| Crystal | Symmetry | Case | Functional | Result |
|---|---|---|---|---|
| orthorhombic BaAuSn | Pmmm, no. 47 | - | SG4 | E_form -0.65 eV atom⁻¹ |
| trigonal NaLi2AcP2 | P-3m1, no. 164 | -1.6% uniaxial strain along [0001] | HSE | cell length a 4.403 Å; lattice parameter c 7.109 Å; theoretical density 4.533 g/cc; average nearest-neighbor distance 2.737 Å; shortest P nearest-neighbour distance 2.637 Å; longest center-to-vertex distance in the P coordination polyhedron 3.144 Å |
| RbGeO | I4/mmm | - | r2SCAN+rVV10 | E_form -0.94 eV atom⁻¹ |
| ScPt7 | Fm-3m | - | HSE | calculated band-gap energy 0.00 eV |
| monoclinic Ta5Pd | C2/m, no. 12 | - | r²SCAN | ⟨d_NN⟩ (Pd site, 14-fold coordination) 3.024 Å |
| fcc Ar | Fm-3m | - | r2SCAN+D3(BJ)-ATM | volume 37.3 Å3/atom |
| orthorhombic Cd5Zn2Se3Te4 | Imm2, no. 44 | on the lattice of Pb5Zn2Se3Te4 | LDA | calculated band-gap energy 0.00 eV |
| TaNb2Mo2W6 | Cm | -1% biaxial strain in the (100) plane | SevenNet-0 (machine-learned potential) | volume 16.6 Å3/atom |